Computed values

α-cristobalite SiO2(101) with 4.9 single silanols per nm², Cl atom (in Cl3Si; bonded to Si; one of 3 alike) of the adsorbed product of the step O-SiMe3* + SiCl4 → O-SiCl3* + SiMe3Cl (earlier: SiMe3(NMe2) binds at O-H and loses NMe2 as HNMe2), coverage 0.61 per nm² by PBEsol ΔSCF on r²SCAN+rVV10 geometries (remark: not checked against measurements; the product may have lower forms) -> Cl 2p3/2 BE shift (reference: Cl attached to Si in SiCl4 vapor) -0.52 eV
amorphous InGaZnO4 of low density (4.75 g/cm³), Zn atom (bonded to 4 O; 2.66 Å from the defect) at interstitial H (charge +1; as a hydroxyl; nearest metals Ga at 2.4 Å, Ga at 2.6 Å, Zn at 2.7 Å, Zn at 2.9 Å and In at 3.2 Å) by r²SCAN (remark: such values missed their lab check; a learned potential made the glass) -> nuclear quadrupole coupling constant C_Q of ⁶⁷Zn 31.5 MHz, quadrupolar asymmetry 0.20
P42/nmc-phase Hf0.5Zr0.5O2 whose cation sites are 3.12% Ca and whose O sites are 1.56% vacant, the vacancies compensating the dopant, on a (111) polar-phase template at -1% epitaxial strain, in its own energetically favored orientation, one Zr16Hf15CaO63 quasirandom configuration by r²SCAN+rVV10 (remark: not checked against measurements; the tetragonal cell is distorted, and is tetragonal only on average) -> average ion-clamped dielectric constant ε∞ 4.86
cubic copper (space group #225), Na diffusion via vacancies, substituting for Cu, as a complex with a vacant Cu site by r²SCAN -> Q_Bader(Na), lowest-energy state 0.75 e, local magnetic moment on Na in the most stable configuration 0.0 μ_B, defect relaxation volume in the ground state 4.2 Å3, shortest Na-Cu distance in the lowest-energy state 2.52 Å
wet-etch step in which HF in water breaks the Si-O bond of the SiO2 cluster model Si(OSiH3)2Cl-OSiH3, extra explicit waters: 3, etchant: 1 M, mechanism: associative by ωB97M-V/SMD//B3LYP-D4 (remark: this method missed its lab check) -> activation free energy at 25 °C (largest rise from the reactants or any earlier minimum) 52.6 kJ mol⁻¹, log10 of the Eyring rate constant per bond (s⁻¹) at 25 °C and 1 M etchant 3.6, log_10 of the second-order transition-state theory rate constant per bond in M⁻¹ s⁻¹ (25 °C, dilute limit) 3.6
β-Si3N4(0001) with 6.0 OH/nm² and 6.0 NH/nm², reaction Ru(tmm)(CO)3 → Ru(tmm)(CO)2* + CO (Ru(tmm)(CO)3 = tricarbonyl(trimethylenemethane)ruthenium) at a full inhibitor layer of bis(dimethylamino)dimethylsilane (bound by SiMe2(NMe2)2 + H* → SiC4H12N* + C2H7N; 2.0 per nm²), less one molecule per cell,, cell footprint 1.50 nm², gas pressure set to 10 Pa by transition-state theory on ωB97M-V//r²SCAN+rVV10 (remark: not checked against measurements; the reference layer relaxed to a lower form; the slab has a lower form; with estimated vibrations) -> Arrhenius parameter Ea for the rate constant from the adsorbed state at 250 °C 1.54 eV, log10 of the rate constant from the adsorbed state in s⁻¹ at 250 °C -1.2, decadic logarithm of the reverse reaction rate constant, k in s⁻¹, at 250 °C 8.9, log10 of the fraction of impinging molecules that react at 250 °C -12.4
a-In–Ga–Zn–O with cation ratio In:Ga:Zn = 2:1:1, Ga atom (bonded to 4 O at 1.80 to 1.89 Å), defect-free quenched configuration #5 by LAK on r²SCAN geometries (remark: such values missed their lab check; a learned potential made the glass) -> ⁷¹Ga quadrupolar coupling constant C_Q -11.1 MHz
amorphous In-Ga-Zn oxide (In:Ga:Zn = 2:2:1), O atom (bonded to 3 In and 1 Ga; 3.23 Å from the defect) at interstitial H (charge -1; as a hydroxyl; nearest metals In at 2.6 Å, In at 2.8 Å, In at 2.9 Å, Ga at 3.0 Å and In at 3.1 Å) by r²SCAN (remark: not checked against measurements; a learned potential made the glass; the structure isn't a minimum in HSE06; metals trap two of the electrons, and in HSE06 such forms are almost never as stable as charge +1; includes a lasting rearrangement of the glass; without the cell's charged background, about 0.2 eV higher per unit of positive charge; with the core hole its sign may differ) -> O 1s binding energy shift in the initial-state approximation, relative to the O mean in the pristine film 0.05 eV, initial-state ΔBE(O 1s) vs. the same atom without the defect 0.14 eV
nitrogen-on-oxygen substitutional defect in amorphous indium-gallium-zinc oxide (In:Ga:Zn molar ratio of 1:1:4), original O-site coordination: Ga, Zn and In at 1.83, 1.98 and 2.05 Å, respectively by r²SCAN (remark: a learned potential made the glass; not checked against measurements, and a related check on crystals missed; a single hole may be bound too weakly; one site in one model) -> effective U of the defect 0.38 eV
transition state of the gas-phase reaction HfCpCl3 + Si(OCH3)(OSiH3)3 → Hf(OSi(OSiH3)3)CpCl2 + CH3Cl, singlet path; second reactant: a molecular model of a methoxy group; surface modeled: silica by ωB97X-D3(BJ) -> bond-forming C···Cl distance 2.54 Å, MBO of the forming C–Cl bond 0.36
RhO(EtCp) adsorbed on Rh(211) by rev-vdW-DF2 (remark: a bond is so stretched that an adsorbate may be little more than its pieces) -> adsorbate net charge from Bader charge analysis -0.69 e, work function change upon adsorption at one adsorbate per 1.07 nm² -0.67 eV, highest unscaled harmonic adsorbate frequency ω_max 3095 1/cm
gas-phase dissociative electron attachment e⁻ + SiCl2(NCMe) → SiCl2⁻ + MeCN, NCMe: acetonitrile by ωB97M-V//ωB97X-D3(BJ) (remark: not checked against measurements) -> thermochemical threshold Eth(0 K) -0.67 eV
the aqueous equilibrium [Y(HO2)2(H2O)5]⁺ + HO2⁻ ⇌ [Y(HO2)3(H2O)3] + 2 H2O, ligand, in any protonation state: peroxide by ωB97M-V/C-PCM//B3LYP-D4 with no outer waters (remark: the same calculation in ωB97M-V/SMD missed its lab check) -> decadic logarithm of the complexation constant at 25 °C 17.8
orthorhombic CoGe2Y (space group #63), after r2SCAN structural relaxation, unit cell with c < a < b by r²SCAN -> areal ballistic conductance for transport normal to the (001) plane 0.700 ×10¹⁵ S/m², areal ballistic conductance for transport normal to the (100) plane 0.598 ×10¹⁵ S/m², areal ballistic conductance for transport normal to the (010) plane 0.305 ×10¹⁵ S/m², areal ballistic conductance for transport normal to the (110) plane 0.587 ×10¹⁵ S/m², areal ballistic conductance for transport normal to the (101) plane 0.659 ×10¹⁵ S/m², areal ballistic conductance for transport normal to the (011) plane 0.685 ×10¹⁵ S/m²
model native oxide of Mo: a-MoO3, 4.1 OH nm⁻², MoCl5 adsorbed on a full inhibitor layer of aniline (bound by aniline + OH* → C6H6N* + H2O; 2.7 per nm²), less one molecule per cell,, 1.46 nm² periodic slab model by r²SCAN+rVV10 (remark: not checked against measurements; one patch of a glass that a learned potential made) -> adsorption energy for molecular (undissociated) adsorption, negative if favourable -1.87 eV
trigonal yttrium oxyfluoride, interstitial Ta atom by r²SCAN (remark: the spin is unsure; a lower state may be missing) -> unpaired-electron count n_unp at a net charge of +5 0.0, unpaired-electron count n_unp at a net charge of +3 2, unpaired-electron count n_unp at a net charge of +2 1, unpaired-electron count n_unp at a net charge of +1 0.0, Ta site-projected magnetic moment inside the PAW augmentation sphere, defect charge +3 1.17 μ_B, Ta site-projected magnetic moment inside the PAW augmentation sphere, defect charge +2 0.58 μ_B
gaseous [TaEt5]2 by PBE0-D3(BJ) -> shortest Ta-C distance, centre to ligand 2.159 Å, longest tantalum-carbon distance from centre to ligand 2.187 Å, q(Ta) of the central atom, IAO 1.48 e, q_Bader(Ta), central atom 2.30 e, separation of the two central atoms 5.607 Å
gas-phase DEA reaction SnOI + e⁻ → SnI + O⁻ by r²SCAN-D4//ωB97X-D3(BJ) (remark: not checked against measurements) -> thermochemical threshold Eth(0 K) 2.07 eV
aqueous-phase silicon–nitrogen bond hydrolysis assisted by H3PO4 in silicon nitride modeled as the Si(OH)3-N(SiH3)2 cluster, extra explicit waters: 3, etchant: 1 M, mechanism: associative by LC-ωPBE-D3(BJ)/SMD//B3LYP-D4 (remark: this method missed its lab check) -> ΔG(separated reactants → reactant complex) at 25 °C 17.5 kJ mol⁻¹, G(TS1) − G(separated reactants) for Si–O formation at 25 °C 79.0 kJ mol⁻¹, relative Gibbs energy of intermediate 1 (adduct, 25 °C, separated reactants = 0) 50.5 kJ mol⁻¹, free energy of intermediate 2 (an adduct) with respect to the isolated reactants at 25 °C 43.6 kJ mol⁻¹, G(product complex) − G(separated reactants) at 25 °C -2.4 kJ mol⁻¹
interstitial H in amorphous In-Ga oxide (In:Ga = 2:1), charge -1, with H bonded to In at 1.81 Å, In at 2.20 Å, and 2.55 Å from the nearest O by r²SCAN (remark: a learned potential made the glass; this method's wavenumbers just missed their lab check) -> highest H vibrational frequency in the harmonic approximation 1560 1/cm, Bader atomic charge of H -0.46 e
asymmetric 51.7° grain boundary (6 -8 5)/(2 0 -1) (Σ25) in fluorite NiSi2 by PBEsol + Landauer transport (remark: the same calculation in r2SCAN missed its lab check on pure metals' clean boundaries) -> ASR (area-specific resistance) 2.59 fΩ m², average reflection probability R for electrons incident from the (6 -8 5) grain 61.5 %, average reflection probability R for electrons incident from the (2 0 -1) grain 59.2 %, Landauer conductance divided by cross-sectional area 0.2331 ×10¹⁵ S/m²
the gas-phase reaction Sn(NH2)2(NMe2)2 → Sn(NH2)(NMe2)2 + NH2 by r²SCAN-D4//PBE0-D3(BJ) (remark: not checked against measurements) -> bond dissociation enthalpy (BDE) at 298 K 252.1 kJ mol⁻¹
0.25 ML O(hcp)/Ru(0001)-(2×2), C atom (bonded to 3 H and C; one of 3 alike) of intact adsorbed tBuOH, surface coverage 0.99 nm⁻² by r²SCAN ΔSCF on r²SCAN+rVV10 geometries (remark: not checked against measurements; the hole is probably overscreened in this small cell) -> core-level C 1s binding-energy shift (relative to C bonded to 3 H and C in gaseous tBuOH, after adding the adsorbate-free surface's work function) -0.51 eV, final-state (screening) part of the C 1s shift (relative to C bonded to 3 H and C in gaseous tBuOH, after adding the adsorbate-free surface's work function) -1.57 eV
monoclinic HfO2 (space group P21/c), P on O's site, in its lowest form at each charge by HSE06 (remark: not checked against measurements) -> hydrostatic strain-induced shift in formation energy for charge state q = -1 at ΔV/V = -1.5%, with EF at the valence band maximum 101 meV, hydrostatic strain-induced shift in formation energy for charge state q = -1 at ΔV/V = +1.5%, with EF at the valence band maximum -102 meV, change in defect formation energy at -2% biaxial strain in the (001) plane for charge state -1, with the Fermi level at the VBM 782 meV, change in defect formation energy at +2% biaxial strain in the (001) plane for charge state -1, with the Fermi level at the VBM -699 meV, formation energy relative to the unstrained crystal at -1% strain under [100] uniaxial stress, charge -1, Fermi energy at the valence band edge 42 meV, formation energy relative to the unstrained crystal at +1% strain under [100] uniaxial stress, charge -1, Fermi energy at the valence band edge -54 meV